r2SCAN ΔSCF gives an In atom (with a share of the trapped electrons; neighbours O at 2.13, 2.16 and 2.18 Å; nearest metal Zn at 2.53 Å; 2.2 Å from the defect) at an O vacancy holding one H (charge -1; as H on metal; the missing O was bonded to 2 In and 2 Zn; nearest metals Zn at 2.1 Å, In at 2.2 Å, In at 2.3 Å, Zn at 2.8 Å and Zn at 3.0 Å) in In-Zn-O in the amorphous phase (In:Zn at. ratio 1:3) (remark: not checked against measurements; a learned potential made the glass; it may ionize in a larger cell; metals trap two of the electrons, and in HSE06 such forms are almost never as stable as charge +1; without the cell's charged background, about 0.2 eV higher per unit of positive charge) a ΔBE(In 3d) relative to the In mean in the defect-free film of -0.41 eV.
HSE06 ΔSCF on r2SCAN geometries predicts that an In atom (neighbours O at 2.11, 2.14, 2.18, 2.18, 2.43 and 2.58 Å; nearest metal Zn at 3.20 Å; 2.19 Å from the defect) at an O vacancy (charge +2; the missing O was bonded to 3 In and 1 Zn; nearest metals In at 2.2 Å, Zn at 2.4 Å, In at 2.4 Å, In at 2.5 Å and Zn at 2.8 Å) in amorphous 2:1:3 indium-gallium-zinc oxide (remark: not checked against measurements; a learned potential made the glass; without the cell's charged background, about 0.2 eV higher per unit of positive charge) has a ΔBE(In 3d) relative to the In mean in the defect-free film of 0.63 eV.
PBEsol ΔSCF on HSE06 geometries gives an In atom (bonded to 5 O at 2.04 to 2.44 Å and 1 F at 2.30 Å; bonded to the added F; 1.3 Å into the amorphous InGaZnO4 from the interface) at an O vacancy with added F (charge +1; 0.5 Å into the amorphous SiO2 from the interface) in a stack of amorphous SiO2 on amorphous InGaZnO4 (model 2) (remark: atoms' shifts narrowly missed their lab check; one small model of the interface; includes a wider rearrangement of the stack) an In 3d core-electron binding energy shift (ΔCEBE), zeroed at the interior average of the amorphous InGaZnO₄ film without the defect of 0.83 eV, an In 3d core-level shift in the initial-state approximation, relative to the average for atoms inside the amorphous InGaZnO₄ in the absence of the defect of 0.65 eV and a core-hole relaxation contribution to the In 3d chemical shift vs. the defect-free a-InGaZnO₄ interior average of 0.18 eV.
LAK ΔSCF on r2SCAN geometries gives an In atom (with a share of the trapped electrons; neighbours O at 2.17, 2.20, 2.22, 2.24 and 2.32 Å; nearest metal In at 2.78 Å; 3.2 Å from the defect) at interstitial H (charge -1; as a hydroxyl; nearest metals In at 2.4 Å, Ga at 2.5 Å, In at 2.8 Å, In at 2.8 Å and In at 3.2 Å) in amorphous In-Ga-Zn oxide (In:Ga:Zn = 2:1:1) (remark: not checked against measurements; a learned potential made the glass; it may ionize in a larger cell; metals trap two of the electrons, and in HSE06 such forms are almost never as stable as charge +1; includes a lasting rearrangement of the glass; without the cell's charged background, about 0.2 eV higher per unit of positive charge) a ΔBE(In 3d) relative to the In mean in the defect-free film of -0.81 eV.